First-principles data

When rhombohedral PdMo13S26 in R3, #146 is calculated with HSE06+D3, the theoretical energy gap is 1.42 eV.

We ran r²SCAN on a (131) slab of orthorhombic CaSc3O5 in Cmcm, #63 and found that its surface energy σ is 1.20 J/m^2.

We ran PBEsol on monoclinic Hf15Ti47TaSi in Pm, #6 (compare: mixture) and found that its GGA-PBEsol bandgap Eg is 0.00 eV.

We ran r²SCAN on a neutral lutetium vacancy defect in orthorhombic LuAP and found that its net magnetic moment of the vacancy supercell relative to the pristine supercell is 3 Bohr magnetons.

When trigonal Ca4Ta2O9 in P3c1, #158 is calculated with G0W0 from r2SCAN, the theoretical G0W0 band gap is 6.32 eV.

When N-wollastonite (YSiO2N) in C2/c is calculated with an estimate of Ce³⁺'s light (r2SCAN+U ΔSCF and a learned potential's force constants), the estimated ΔE_Stokes(Ce³⁺) is 0.23 eV and the predicted full width at half maximum of each of the two Ce³⁺ emission sub-bands at 300 K is 201 meV.

We ran r2SCAN+rVV10 on monoclinic Hg2Cd5Zn2Te3Se6 in C2, #5 and found that its ΔEf is -0.57 eV/atom.

We ran PBEsol on rhombohedral Sc3Co4Sn in R-3m, #166 and found that its ΔEf is -0.38 eV/atom.

When Be2Si3CN4 in P-4m2 is calculated with r²SCAN, the me* is 0.58 m_0.

When monoclinic Al9O14 in C2/m, #12 is calculated with r²SCAN, the ΔEf is -3.17 eV/atom.

We ran r²SCAN on a (001) slab of tetragonal VCo3Si6 in P-4c2, #116 (no spin) (remark: perhaps lowered by a distortion) and found that its surface energy σ is 1.29 J/m^2.

We ran r²SCAN on a (102) slab of tetragonal Mn5GeB2 in I4/mcm, #140 and found that its surface energy σ is 1.95 J/m^2.

We ran r²SCAN on a (121) slab of monoclinic La12Ta3ReO28 in Pm, #6 (remark: may be polar) and found that its surface energy σ is 1.09 J/m^2.

We ran r2SCAN+rVV10, against HSE06's band edges on the hydrogen interstitial in zincblende beryllium polonide and found that its donor level below the CBM is 1.80 eV, its energy of the defect's acceptor level (E_VBM = 0) is 0.41 eV, its ionization energy of the deepest defect level, measured from the nearer band edge is 0.41 eV and its H⁺ interstitial formation energy at the valence band edge is 1.62 eV.

We ran r²SCAN on orthorhombic Ba2ZrSe2S2 in Pbam, #55 and found that its magnetization M is 0.00 μB per atom.

When a neutral oxygen vacancy defect in trigonal CuAl5O9 in P-3, #147 (O-rich) is calculated with HSE06, the energy of formation is 1.10 eV.

We ran r²SCAN on ScHfCo2Si2 in Pmn21 and found that its ρ_calc is 7.60 g/cc, its energy above the convex hull of competing phases is -3 meV/atom, its cohesive energy (E_coh) is 5.66 eV/atom and its N(EF) is 0.22 per eV per atom.

When CrFe2Pt4 in I4/mmm is calculated with r²SCAN, the theoretical energy gap is 0.00 eV.

When a (112) slab of tetragonal V7Ir in I4/mmm, #139 is calculated with r²SCAN, the surface energy σ is 3.11 J/m^2.

When monoclinic Ba2Cu2HfTe5 in C2/m, #12 is calculated with r²SCAN, the bulk modulus is 38 GPa.

When orthorhombic Cd14SnSe16 in Cmm2, #35 is calculated with r2SCAN+rVV10, the ρ_calc is 5.55 g/cc, the energy above the convex hull of competing phases is 23 meV/atom and the cohesive energy (E_coh) is 2.78 eV/atom.

We ran r2SCAN+rVV10 on tetragonal NaHg2GaTe4 in I-42m, #121 and found that its average volume per atom is 34.2 Å³/atom.

We ran DD-r2SCANH with spin-orbit coupling on Pb2ZnSeF4 in Imm2 and found that its theoretical energy gap is 3.66 eV.

We ran r²SCAN on rhombohedral Ca5In2Te6 in R-3m, #166 and found that its bulk modulus is 30 GPa.